Computed values

r2SCAN+U+rVV10 run on orthorhombic TaVO5 (#62) (remark: without LO-TO splitting) finished: maximum zone-center phonon frequency (no LO-TO splitting) = 1078 cm^-1